Calculated properties

Q: What does transition-state theory on r2SCAN+rVV10 give for the reaction Ge-H* + WF6 → Ge-WF5* + HF (ligand exchange on a hydrogen-ended surface) on Ge(111) with one H atom bonded to every first-layer Ge atom (1.25 nm² cell) (remark: not checked against measurements)?
A: The base-10 logarithm of the rate constant (s⁻¹) at 300 °C, with the adsorbed state as the initial state is -2.2 and the base-10 logarithm of the rate constant (s⁻¹) at 400 °C, with the adsorbed state as the initial state is -0.2.

Q: What does transition-state theory on HSE06-D3(BJ)//r2SCAN+rVV10 give for the reaction N-SiH2(NEt2)* + NH3 + NH3 → N-SiH2(NH2)* + HNEt2 + NH3 (co-reactant's ligand exchange; following N-H* + SiH2(NEt2)2 → N-SiH2(NEt2)* + HNEt2; the grafted Si is bonded to one NH of the surface) on β-Si3N4(0001) slab with 6.0 NH2 and 6.0 NH surface sites per nm² (1.50 nm² cell) (remark: r2SCAN+rVV10 missed its lab check on barriers)?
A: The log_10 k(100 °C) for barrier crossing by the adsorbed reactant (k in s⁻¹) is -7.0, the log_10 k(200 °C) for barrier crossing by the adsorbed reactant (k in s⁻¹) is -3.9, the log_10 k(300 °C) for barrier crossing by the adsorbed reactant (k in s⁻¹) is -1.8 and the log_10 k(400 °C) for barrier crossing by the adsorbed reactant (k in s⁻¹) is -0.4.

Q: What does transition-state theory on HSE06-D3(BJ)//r2SCAN+rVV10 with a CCSD(T) cluster correction give for the reaction O-SiH2(NEt2)* + NH2 → O-SiH2(NEtCHMe)* + NH3 (hydrogen abstraction by a radical; following O-H* + SiH2(NEt2)2 → O-SiH2(NEt2)* + HNEt2; the grafted Si is bonded to one O of the surface) on (101) face of α-cristobalite (SiO2) bearing 4.9 single silanols (≡Si–OH) per square nanometre (1.63 nm² cell) (remark: not checked against measurements; depends by tenths of an eV on whether the radical is hydrogen-bonded; depends on whether the radical takes a hydrogen bond)?
A: The log_10 k(100 °C) for barrier crossing by the adsorbed reactant (k in s⁻¹) is 5.5 and the log_10 k(200 °C) for barrier crossing by the adsorbed reactant (k in s⁻¹) is 7.2.

Q: What does transition-state theory on HSE06-D3(BJ)//r2SCAN+rVV10 give for the reaction H(g) + CH3* → CH2* + H2(g) (abstraction by a radical) at a surface Si atom on otherwise H-covered 3C-SiC(001)-2×1 (a neighbouring Si bears H, 1.52 nm² cell) (remark: r2SCAN+rVV10 missed its lab check on barriers; a lower path may exist; the surface has already gained unpaired spins)?
A: The base-10 logarithm of the rate constant (s⁻¹) at 1100 °C, with the adsorbed state as the initial state is 11.6 and the base-10 logarithm of the rate constant (s⁻¹) at 1350 °C, with the adsorbed state as the initial state is 12.0.

Q: What does transition-state theory on rev-vdW-DF2//r2SCAN+rVV10 give for the reaction Ga(CH3)2* → GaCH3* + CH3* (decomposition of an adsorbed fragment; the group's CH3 moves to a surface Ga atom that is bonded to its site, and its Ga atom bonds to a surface Ga atom that is bonded to its site) at two bonded surface atoms (Ga-CH3 and P-Ga(CH3)2) on otherwise clean GaP(110) (1.25 nm² cell) (remark: r2SCAN+rVV10 missed its lab check on barriers)?
A: The log10 of the barrier-crossing rate constant (k in s⁻¹) at 400 °C is 8.0, the log10 of the barrier-crossing rate constant (k in s⁻¹) at 550 °C is 8.8 and the log10 of the barrier-crossing rate constant (k in s⁻¹) at 700 °C is 9.3.

Task: estimate the transition-state theory on HSE06-D3(BJ)//r2SCAN+rVV10 result for the etch step (*Si)SiH3 + *Ge-H → *Si-*Ge + SiH4(g) (SiH4 leaving, with a neighbour's H; once the site has reacted with 2 H2) on (100)-oriented Si0.5Ge0.5 with a 2×1 surface whose dimer atoms each carry one H (at the Si that starts bonded to H at 1.48, H at 1.49, H at 1.49 and Si at 2.35 Å, whose 2.35 Å bond breaks, 1.22 nm² cell) (remark: r2SCAN+rVV10 missed its lab check on barriers; a lower path may exist; one random arrangement of the alloy).
Answer: log10 of the barrier-crossing rate constant in s⁻¹ at 25 °C -20.6, log10 of the barrier-crossing rate constant in s⁻¹ at 250 °C -5.5 and log10 of the barrier-crossing rate constant in s⁻¹ at 600 °C 2.5

Q: What does transition-state theory on rev-vdW-DF2//r2SCAN+rVV10 give for the reaction H* + H* → H2(g) (recombinative desorption) at two top atoms that face each other across a trough (Si-H and Si-H) on (110) face of silicon capped with hydrogen atoms (1.25 nm² cell) (remark: r2SCAN+rVV10 missed its lab check on barriers)?
A: The log10(k/s⁻¹) at 400 °C is -2.5, the log10(k/s⁻¹) at 600 °C is 1.5, the log10(k/s⁻¹) at 800 °C is 4.0 and the log10(k/s⁻¹) at 1000 °C is 5.7.

Q: What does transition-state theory on RPBE//r2SCAN+rVV10 give for the reaction O-H* + (O)2MoCl3* → (O)3MoCl2* + HCl (later ligand exchange; following O-H* + MoCl5 → O-MoCl4* + HCl and then O-H* + O-MoCl4* → (O)2MoCl3* + HCl; the grafted Mo is bonded to two O and one OH of the surface) on OH-terminated α-Al2O3(0001) with a bridging-OH coverage of 15.3 per nm² (1.37 nm² cell) (remark: r2SCAN+rVV10 missed its lab check on barriers; a higher saddle may lie on the way)?
A: The log10(k/s⁻¹) at 100 °C is 5.7, the log10(k/s⁻¹) at 200 °C is 7.1, the log10(k/s⁻¹) at 300 °C is 8.0 and the log10(k/s⁻¹) at 400 °C is 8.7.

Task: estimate the transition-state theory on HSE06-D3(BJ)//r2SCAN+rVV10 result for the reaction N2H4(g) + H* → N2H3* + H2(g) (exchange with a surface group; the molecule's H atom bonds to the surface group's H atom, and the rest of the molecule stays on the surface) at a surface Al atom on H-covered AlN(0001) (H on three top atoms in four, 1.00 nm² cell) (remark: not checked against measurements).
Answer: log_10 k(1100 °C) for barrier crossing by the adsorbed reactant (k in s⁻¹) 11.3, log_10 k(1350 °C) for barrier crossing by the adsorbed reactant (k in s⁻¹) 11.6 and log_10 k(1600 °C) for barrier crossing by the adsorbed reactant (k in s⁻¹) 11.8

Q: What does transition-state theory on HSE06-D3(BJ)//r2SCAN+rVV10 give for the reaction AsH2C(CH3)3(g) + CH3* → AsHC(CH3)3* + CH4(g) (exchange with a surface group; the molecule's H atom bonds to the surface group's C atom, and the rest of the molecule stays on the surface) at a surface In atom at the trench's edge on otherwise pristine InAs(001)-(2×4)β2 (a neighbouring As bears H, 2.96 nm² cell) (remark: not checked against measurements)?
A: The base-10 logarithm of the rate constant (s⁻¹) at 400 °C, with the adsorbed state as the initial state is 2.2, the base-10 logarithm of the rate constant (s⁻¹) at 550 °C, with the adsorbed state as the initial state is 4.1 and the base-10 logarithm of the rate constant (s⁻¹) at 700 °C, with the adsorbed state as the initial state is 5.3.

Q: What does transition-state theory on RPBE//r2SCAN+rVV10 give for the etch step *RuF2 + *F → RuF3(g) (the Ru is an adatom, and takes F from the terrace) on F-covered RuAl(110) (1.0 F/nm² on the terrace) (1.00 nm² cell) (remark: not checked against measurements; a higher saddle may lie on the way; its electronic state is in doubt; r2SCAN+rVV10's magnetism here may be an artefact; the products lie above the transition state)?
A: The log10(k/s⁻¹) for barrier crossing at 25 °C is -1.8, the log10(k/s⁻¹) for barrier crossing at 250 °C is 4.4 and the log10(k/s⁻¹) for barrier crossing at 600 °C is 7.7.

Task: estimate the transition-state theory on ωB97M-V//r2SCAN+rVV10 result for the reaction O-H* + SnBr4 → O-SnBr3* + HBr (first ligand exchange) on hydroxylated rutile SnO2(110), with 4.7 terminal OH and 4.7 bridging OH per nm² (1.29 nm² cell) (remark: r2SCAN+rVV10 missed its lab check on barriers; a lower path may exist; sensitive to the slab's thickness).
Answer: base-10 logarithm of the rate constant (s⁻¹) at 300 °C, with the adsorbed state as the initial state 3.9 and base-10 logarithm of the rate constant (s⁻¹) at 400 °C, with the adsorbed state as the initial state 5.2

Task: estimate the transition-state theory on rev-vdW-DF2//r2SCAN+rVV10 result for the etch step *WO2F + *F → WO2F2(g) (the W is an adatom, and takes F from the terrace) on W(110) with 0.9 F per nm² on its terrace (1.13 nm² cell) (remark: not checked against measurements; a higher saddle may lie on the way; the products lie above the transition state; the saddle may be that of another motion).
Answer: log10(k/s⁻¹) for barrier crossing at 25 °C 9.5, log10(k/s⁻¹) for barrier crossing at 250 °C 10.8 and log10(k/s⁻¹) for barrier crossing at 600 °C 11.5

Task: estimate the transition-state theory on HSE06-D3(BJ)//r2SCAN+rVV10 with a CCSD(T) cluster correction result for the reaction F* + H* → HF(g) (recombinative desorption) at two bonded surface atoms (Ge-F and Sn-H) on otherwise H-passivated Ge(110) surface (1.36 nm² cell) (remark: r2SCAN+rVV10 missed its lab check on barriers).
Answer: log10(k/s⁻¹) at 300 °C -5.6, log10(k/s⁻¹) at 400 °C -2.8 and log10(k/s⁻¹) at 500 °C -0.7

Q: What does transition-state theory on ωB97M-V//r2SCAN+rVV10 give for the reaction O-H* + O-La(iPrCp)2* → (O)2La(iPrCp)* + iPrCpH (later ligand exchange; following O-H* + La(iPrCp)3 → O-La(iPrCp)2* + iPrCpH; the grafted La is bonded to one O and two OH of the surface) on hydroxylated (0001) surface of hexagonal La2O3 with 10.0 OH groups per nm² (1.20 nm² cell) (remark: r2SCAN+rVV10 missed its lab check on barriers; the products lie above the transition state)?
A: The log10(k/s⁻¹) at 100 °C is -1.0, the log10(k/s⁻¹) at 200 °C is 1.9, the log10(k/s⁻¹) at 300 °C is 3.7 and the log10(k/s⁻¹) at 400 °C is 5.1.

Q: What does transition-state theory on RPBE//r2SCAN+rVV10 give for the reaction O-H* + GeCl4 → O-GeCl3* + HCl (first ligand exchange) on hydroxylated monoclinic HfO2(-111), with 2.3 terminal OH and 2.3 bridging OH per nm² (1.31 nm² cell) (remark: r2SCAN+rVV10 missed its lab check on barriers; other bonds change too; the saddle may be that of another motion)?
A: The lg(k/s⁻¹) from an intermediate at 100 °C is 1.3, the lg(k/s⁻¹) from an intermediate at 200 °C is 3.9, the lg(k/s⁻¹) from an intermediate at 300 °C is 5.6 and the lg(k/s⁻¹) from an intermediate at 400 °C is 6.8.